Within r2SCAN, infinite-layer SrCuO2 (space group No. 123) is found to have an elastic constant C13 of 48.33 GPa, an elastic constant C33 of 180.5 GPa, an elastic constant C44 of 55.31 GPa, a Poisson's ratio (Hill average) of 0.253, a longitudinal speed of sound in a polycrystal of 6.211 km/s and a transverse speed of sound in a polycrystal of 3.574 km/s.

RuCuAl2 (space group No. 123) was studied in PBEsol, where its elastic constant C13 equals 125.3 GPa, its elastic constant C33 equals 250.7 GPa, its elastic constant C44 equals 108.8 GPa, its Poisson's ratio (Hill average) equals 0.274, its longitudinal speed of sound in a polycrystal equals 6.486 km/s and its transverse speed of sound in a polycrystal equals 3.619 km/s.

Within r2SCAN, Pd3FePt4 (space group No. 123) is found to have an elastic constant C13 of 180.3 GPa, an elastic constant C33 of 289.3 GPa, an elastic constant C44 of 81.28 GPa, a largest spin moment on one atom of 3.362 μB, a Poisson's ratio (Hill average) of 0.356 and a longitudinal speed of sound in a polycrystal of 4.416 km/s.

SrMnP (space group No. 129) (at 4.5 GPa) was studied in PBEsol, where its elastic constant C13 equals 42.38 GPa, its elastic constant C33 equals 57.28 GPa, its elastic constant C44 equals 30.51 GPa, its largest spin moment on one atom equals 1.518 μB, its Poisson's ratio (Hill average) equals 0.257 and its longitudinal speed of sound in a polycrystal equals 4.813 km/s.

Within r2SCAN, Nb2GaC (niobium gallium carbide) (space group No. 166) is found to have an elastic constant C13 of 122.6 GPa, an elastic constant C33 of 269.2 GPa, an elastic constant C44 of 57.34 GPa, a Poisson's ratio (Hill average) of 0.307, a longitudinal speed of sound in a polycrystal of 6.073 km/s and a transverse speed of sound in a polycrystal of 3.207 km/s.

HfPo (space group No. 194) was studied in PBEsol, where its elastic constant C13 equals 62.03 GPa, its elastic constant C33 equals 175.4 GPa, its elastic constant C44 equals 69.84 GPa, its Poisson's ratio (Hill average) equals 0.233, its longitudinal speed of sound in a polycrystal equals 3.586 km/s and its transverse speed of sound in a polycrystal equals 2.115 km/s.

Within r2SCAN, LaMnTiSi2 (space group No. 119) (remark: doubtful) is found to have an elastic constant C13 of 60.10 GPa, an elastic constant C33 of 161.2 GPa, an elastic constant C44 of 74.60 GPa, a largest spin moment on one atom of 3.547 μB, an orbital moment of the most magnetic element of 0.011 μB and a Poisson's ratio (Hill average) of 0.235.

Nb2Co2GaBi (space group No. 122) was studied in HSE12s, where its elastic constant C13 equals 102.4 GPa, its elastic constant C33 equals 314.5 GPa, its elastic constant C44 equals 77.66 GPa, its Poisson's ratio (Hill average) equals 0.283, its longitudinal speed of sound in a polycrystal equals 5.495 km/s and its transverse speed of sound in a polycrystal equals 3.025 km/s.

Ag2FeCuAs2O8 (space group P-4) was studied in r2SCAN, where its elastic constant C13 equals 51.73 GPa, its elastic constant C33 equals 39.88 GPa, its elastic constant C44 equals 18.96 GPa, its largest spin moment on one atom equals 3.609 μB, its Poisson's ratio (Hill average) equals 0.342 and its longitudinal speed of sound in a polycrystal equals 4.144 km/s.

Pt2Cu2Mn (space group R-3m) (on the lattice of Pt2Cu2Al) was studied in PBEsol, where its elastic constant C13 equals 126.0 GPa, its elastic constant C33 equals 306.7 GPa, its elastic constant C44 equals 61.48 GPa, its largest spin moment on one atom equals 3.316 μB, its Poisson's ratio (Hill average) equals 0.322 and its longitudinal speed of sound in a polycrystal equals 4.434 km/s.

Within rVV10, SrPb2Br6 (space group No. 166) is found to have an elastic constant C13 of 14.32 GPa, an elastic constant C33 of 19.46 GPa, an elastic constant C44 of 9.07 GPa and a Poisson's ratio (Hill average) of 0.316.

ordered Mg0.6Hg0.4Se (space group No. 119) was studied in r2SCAN, where its elastic constant C13 equals 44.19 GPa, its elastic constant C33 equals 59.26 GPa, its elastic constant C44 equals 23.80 GPa, its Poisson's ratio (Hill average) equals 0.356, its longitudinal speed of sound in a polycrystal equals 3.692 km/s and its transverse speed of sound in a polycrystal equals 1.747 km/s.

In4C2SSe (space group No. 82) was studied in SOGGA, where its elastic constant C13 equals 70.15 GPa, its elastic constant C33 equals 109.1 GPa, its elastic constant C44 equals 51.01 GPa, its Poisson's ratio (Hill average) equals 0.315, its longitudinal speed of sound in a polycrystal equals 4.733 km/s and its transverse speed of sound in a polycrystal equals 2.461 km/s.

VCo2Pb (space group No. 139) (on the lattice of VCo2Ge) was studied in HSE12s (remark: doubtful), where its elastic constant C13 equals 278.2 GPa, its elastic constant C33 equals 290.8 GPa and its elastic constant C44 equals -11.58 GPa.

LiAgGa2Se4 (space group No. 82) was studied in PBEsol, where its elastic constant C13 equals 40.82 GPa, its elastic constant C33 equals 60.39 GPa, its elastic constant C44 equals 24.81 GPa, its Poisson's ratio (Hill average) equals 0.332, its longitudinal speed of sound in a polycrystal equals 3.783 km/s and its transverse speed of sound in a polycrystal equals 1.896 km/s.

1T-Sc2CCl2 (space group No. 164) was studied in r2SCAN+D3(BJ), where its elastic constant C13 equals 10.93 GPa, its elastic constant C33 equals 48.92 GPa, its elastic constant C44 equals 11.10 GPa and its Poisson's ratio (Hill average) equals 0.241.

Fe3Ni (space group No. 166) was studied in r2SCAN, where its elastic constant C13 equals 90.40 GPa, its elastic constant C33 equals 363.2 GPa, its elastic constant C44 equals 73.43 GPa, its largest spin moment on one atom equals 2.791 μB, its Poisson's ratio (Hill average) equals 0.302 and its longitudinal speed of sound in a polycrystal equals 6.070 km/s.

In the lab, Sn (I41/amd) shows a Poisson's ratio of 0.33 (293 K, annealed) and a transverse speed of sound of 1.67 km/s (298 K). In the lab, Sn (phase not stated) shows a longitudinal speed of sound of 3.32 km/s (plate (bulk) velocity). body-centered tetragonal tin (space group No. 139) was studied in PBEsol, where its elastic constant C13 equals 54.18 GPa, its elastic constant C33 equals 51.16 GPa, its elastic constant C44 equals 23.46 GPa, its Poisson's ratio (Hill average) equals 0.428, its longitudinal speed of sound in a polycrystal equals 2.895 km/s and its transverse speed of sound in a polycrystal equals 1.025 km/s.

AuAlSnSe4 (space group No. 82) was studied in PBEsol, where its elastic constant C13 equals 29.78 GPa, its elastic constant C33 equals 51.66 GPa, its elastic constant C44 equals 22.95 GPa, its Poisson's ratio (Hill average) equals 0.297, its longitudinal speed of sound in a polycrystal equals 3.028 km/s and its transverse speed of sound in a polycrystal equals 1.627 km/s.

Within PBEsol, Al5As4P (space group I-4) is found to have an elastic constant C13 of 56.82 GPa, an elastic constant C33 of 111.6 GPa, an elastic constant C44 of 52.54 GPa, a Poisson's ratio (Hill average) of 0.272, a Vickers hardness (empirical estimate) of 6.109 GPa and a longitudinal speed of sound in a polycrystal of 6.121 km/s.

NaIrS2 (space group No. 164) was studied in r2SCAN, where its elastic constant C13 equals 40.47 GPa, its elastic constant C33 equals 102.3 GPa, its elastic constant C44 equals 31.26 GPa, its Poisson's ratio (Hill average) equals 0.266, its longitudinal speed of sound in a polycrystal equals 4.656 km/s and its transverse speed of sound in a polycrystal equals 2.629 km/s.

Within PBEsol, Ba6NiMn (space group No. 163) (remark: not the ground state) is found to have an elastic constant C13 of 6.28 GPa, an elastic constant C33 of 22.97 GPa, an elastic constant C44 of 7.14 GPa, a largest spin moment on one atom of 3.660 μB, a Poisson's ratio (Hill average) of 0.237 and a longitudinal speed of sound in a polycrystal of 2.201 km/s.

EuCo4P3 (space group No. 123) was studied in r2SCAN, where its elastic constant C13 equals 79.16 GPa, its elastic constant C33 equals 149.3 GPa, its elastic constant C44 equals 72.77 GPa, its largest spin moment on one atom equals 6.785 μB, its Poisson's ratio (Hill average) equals 0.240 and its longitudinal speed of sound in a polycrystal equals 5.777 km/s.

Sc2ZrIn (space group No. 123) was studied in HSE12s, where its elastic constant C13 equals 66.63 GPa, its elastic constant C33 equals 87.88 GPa, its elastic constant C44 equals 84.34 GPa, its Poisson's ratio (Hill average) equals 0.248, its longitudinal speed of sound in a polycrystal equals 5.107 km/s and its transverse speed of sound in a polycrystal equals 2.955 km/s.

Within PBEsol, CaAg2S2 (space group P-3m1) is found to have an elastic constant C13 of 49.33 GPa, an elastic constant C33 of 104.1 GPa, an elastic constant C44 of 32.76 GPa, a median energy of the optical transitions of 4.841 eV, a Poisson's ratio (Hill average) of 0.313 and a longitudinal speed of sound in a polycrystal of 4.555 km/s.

Sc2Co4SnGe (space group No. 129) was studied in r2SCAN, where its elastic constant C13 equals 101.0 GPa, its elastic constant C33 equals 265.6 GPa, its elastic constant C44 equals 91.68 GPa, its largest spin moment on one atom equals 0.954 μB, its Poisson's ratio (Hill average) equals 0.265 and its longitudinal speed of sound in a polycrystal equals 5.840 km/s.

RuGaCl6 (space group No. 148) was studied in PBEsol, where its elastic constant C13 equals 32.02 GPa, its elastic constant C33 equals 91.71 GPa, its elastic constant C44 equals 36.04 GPa, its largest spin moment on one atom equals 0.617 μB, its Poisson's ratio (Hill average) equals 0.227 and its longitudinal speed of sound in a polycrystal equals 4.524 km/s.

Within HSE06, V2PdAg (space group No. 123) is found to have an elastic constant C13 of 119.4 GPa, an elastic constant C33 of 293.7 GPa, an elastic constant C44 of 104.9 GPa and a Poisson's ratio (Hill average) of 0.312.

Within PBEsol, LiAlS2 (lithium aluminum disulfide) (space group No. 160) is found to have an elastic constant C13 of 20.03 GPa, an elastic constant C33 of 130.7 GPa, an elastic constant C44 of 0.97 GPa, a median energy of the optical transitions of 6.559 eV and a Poisson's ratio (Hill average) of 0.381.

Within PBEsol, Ta3RhFe2Al3 (space group P-62m) (on the lattice of Hf3RhFe2Al3) is found to have an elastic constant C13 of 128.6 GPa, an elastic constant C33 of 158.7 GPa, an elastic constant C44 of 99.01 GPa, a largest spin moment on one atom of 0.660 μB, a Poisson's ratio (Hill average) of 0.320 and a longitudinal speed of sound in a polycrystal of 4.784 km/s.

Within PBEsol, Fe6BGe2 (space group No. 189) is found to have an elastic constant C13 of 148.4 GPa, an elastic constant C33 of 246.6 GPa, an elastic constant C44 of 124.8 GPa, a largest spin moment on one atom of 2.272 μB, a Poisson's ratio (Hill average) of 0.306 and a longitudinal speed of sound in a polycrystal of 6.204 km/s.

Within PBEsol, SrMoFeP2 (space group No. 119) is found to have an elastic constant C13 of 68.79 GPa, an elastic constant C33 of 86.61 GPa, an elastic constant C44 of 38.55 GPa, a largest spin moment on one atom of 1.773 μB, a Poisson's ratio (Hill average) of 0.320 and a longitudinal speed of sound in a polycrystal of 4.924 km/s.